With DFT (r2SCAN), we obtain for orthorhombic Pt3Cu4Ag intermetallic in Pmmm, orthorhombic a density ρ of 14.35 g/cm³, a cohesive energy Ec of 4.50 eV per atom and a density of states at the Fermi energy of 0.44 per eV per atom.
Calculations on UCo2Ge2 in I4/mmm with r2SCAN, with independent particles yield an extinction coefficient k of the film at 365 nm of 1.64 and a film refractive index at 365 nm of 2.63.
Calculations on tetragonal Ga4GeSb2Te in I-42m, tetragonal with AMSET (on HSE06's bands) yield an electron mobility (μe) in the PD of 5229.0 cm² V⁻¹ s⁻¹ and a hole mobility in the photodiode of 494.8 cm² V⁻¹ s⁻¹.
Calculations on HfTe2 in P-3m1 with r2SCAN, from the optical spectrum yield a free-carrier plasma energy of 1.74 eV.
With DFT (r2SCAN), we obtain for tetragonal Li2EuSiS4 in I-42m, tetragonal a ΔEf of -1.56 eV per atom.
Calculations on cubic PdSbSe in P213, cubic with DFT (r2SCAN) yield a net magnetic moment μ of 0.00 Bohr magnetons per atom.
With DFT (LDA), we obtain for NiIrSi in Pnma a net magnetic moment μ of 0.00 Bohr magnetons per atom.
Calculations on hexagonal Rh2SnAs (rhodium tin arsenide) in P-6m2, hexagonal with DFT (r2SCAN) yield a G of 51 GPa and a Young's modulus of 139 GPa.
With DFT (r2SCAN), we obtain for the (311) surface of TmCu4Ag in F-43m a surface formation energy of 1.57 J/m².
Calculations on the (0001) surface of CsNdO2 in P63/mmc with DFT (r2SCAN) (remark: 4f levels left out) yield a valence band maximum below the vacuum level of 2.21 eV.
With full matrix elements in PBEsol, on HSE06's bands, we obtain for tetragonal Bi2OS2 in P4/nmm, tetragonal a μe from full e–ph matrix elements of 300 cm² V⁻¹ s⁻¹.
With r2SCAN+rVV10, we obtain for the (100) surface of monoclinic Li2SrBr4 (lithium strontium bromide) in C2/m, monoclinic a surface formation energy of 0.19 J/m².
With r2SCAN with independent particles and HSE06's gap, at long wavelengths, we obtain for Sr2Cu2ZrS5 in C2/m a long-wavelength birefringence in the independent-particle approximation of 0.325 and an independent-particle refractive index in the long-wavelength limit of 2.75.
Calculations on a (01-12)-oriented rhombohedral Mo3S3Br surface in R-3, rhombohedral with DFT (r2SCAN) yield a surface formation energy of 0.46 J/m².
Calculations on the (201) surface of tetragonal TaNi4P2 (tantalum nickel phosphide) in P42/mnm, tetragonal (spin polarisation off) with DFT (r2SCAN) yield a surface formation energy of 2.00 J/m².
Calculations on alpha-manganese molybdate in C2/m, monoclinic with r2SCAN+U yield a calculated smallest direct gap of 2.66 eV.
Calculations on orthorhombic CuCdAlTe3 (copper cadmium aluminum telluride) in C2221, orthorhombic (temperature: 300) with Boltzmann equation in r2SCAN yield an average lattice thermal conductivity at 300 K (r2SCAN) of 4.32 W/mK, a smallest eigenvalue of the κL tensor at 300 K (r2SCAN-BTE) of 3.43 W/mK, a lattice thermal conductivity anisotropy ratio κ_max/κ_min at 300 K (BTE, r2SCAN) of 1.43, a mean relative phonon linewidth at 300 K (BTE, r2SCAN) of 1.38 % and a relative coherence contribution to the lattice thermal conductivity at 300 K (BTE, r2SCAN) of 2.18 %.
Calculations on sulvanite-type Cu3TaS4 in P-43m with hybrid DFT (HSE06) yield a calculated smallest direct gap of 3.48 eV, a calculated band gap with SOC of 2.93 eV, a density ρ of 4.78 g/cm³ and an energy relative to competing phases of -88 meV/atom. As measured, it has a band gap of 2.75 eV (sulvanite).
Calculations on monoclinic AcHg2O (actinium mercury oxide) in P21/m, monoclinic with DFT (r2SCAN) yield a G of 14 GPa and a Young's modulus of 39 GPa.
With hybrid DFT (HSE06), we obtain for rhombohedral SmZnPO in R-3m, rhombohedral a volume per atom of 17.3 Å3/atom.
Calculations on half-Heusler ZrCoBi with r2SCAN+rVV10 yield a calculated bandgap energy of 1.14 eV.
With hybrid DFT (HSE06), we obtain for triclinic ZnAuGaS3 (zinc gold gallium sulfide) in P1, triclinic an electron complexity factor (HSE06) of 1, a minimum eigenvalue of the electron effective mass tensor at the HSE06 level of 0.19 m₀, a HSE06 conduction-band effective mass in the heavy-mass direction of 0.46 m₀, a minimum vertical separation between the two lowest conduction bands near the CBM (HSE06) of 1.27 eV, an assured Fermi surface complexity factor for electrons from HSE06 of 1 and an assured HSE06 electron DOS effective mass of 0.29 m₀.
Calculations on tetragonal Li2CdGeTe4 in I-42m, tetragonal (temperature: 300, mass of: Li, mass: 20.0) with Boltzmann equation in the hybrid HSE06, with Li's mass set to 20 yield a wave-like tunneling fraction of κL at 300 K from the HSE06 Boltzmann transport equation with one element's atomic mass altered of 1.56 %, a HSE06-BTE ratio of four-phonon to total scattering for heat-conducting modes at T = 300 K, with the mass of one atomic species altered of 21.9 %, a phonon mean free path at 50% cumulative lattice thermal conductivity at 300 K (BTE, HSE06, one element's mass changed) of 63.4 nm, an a-axis phonon thermal conductivity κph at T = 300 K from HSE06 Boltzmann transport with one element's mass artificially changed of 4.23 W/mK, a lattice thermal conductivity along the b axis at 300 K from the Boltzmann transport equation in HSE06 with the atomic mass of one element changed of 4.23 W/mK and a c-axis κL at 300 K (HSE06, phonon BTE, one element's mass modified) of 2.44 W/mK.
Calculations on Zr3Sn in Pm-3m with DFT (r2SCAN) yield a net magnetic moment μ of 0.00 Bohr magnetons per atom.